- LiBaLaTeO₆ [No. 216]: DFT (PBE) electron effective mass m* 1.02 m₀
- cubic BaZrO3 [Pm-3m], -2.4% uniaxial strain along [110]: DFT (PBEsol) electron effective mass m* 0.46 m₀
- TiSn₃S₃Se₅ [No. 156], -0.5% equibiaxial strain in (0001): PBE+D3(BJ) (remark: doubtful: the gap is so narrow that the bands may be inverted) electron effective mass m* 0.77 m₀
- Ba₃HfTi₂O₉ [No. 25], uniaxial [010] strain of -0.8%: r2SCAN meta-GGA electron effective mass m* 0.89 m₀
- RbLiMgF₄ [No. 123], at a pressure of 8 GPa: DFT (PBEsol) electron effective mass m* 0.57 m₀
- ordered MoS₀.₅Te₁.₅ [No. 44], +0.5% equibiaxial strain in (010): r2SCAN+rVV10 electron effective mass m* 0.61 m₀
- ordered Sn₀.₅Ge₀.₅O, 2D slab: WC electron effective mass m* 0.90 m₀
- YScN2 [P4/mmm]: LAK (remark: doubtful) electron effective mass m* 0.27 m₀
- Ba₂LaTaO₆ [No. 148], uniaxial [0001] strain of -0.75%: DFT (PBE) electron effective mass m* 0.80 m₀
- Sc₆GaN₇ [No. 166]: optB86b-vdW (remark: doubtful: the gap is so narrow that the bands may be inverted) electron effective mass m* 0.28 m₀
- ordered Zr₀.₇₅Hf₀.₂₅O₂ [No. 25], uniaxial [001] strain of +2%: RPBE electron effective mass m* 0.88 m₀
- Ge₂SiN₄ [No. 9]: DFT (PBEsol) electron effective mass m* 0.29 m₀